SnO (Fm-3m) was studied in SCAN (remark: doubtful: it includes the strain energy of another functional's geometry), where its ΔE relative to Cmce (form 1) equals 467.8 meV atom⁻¹.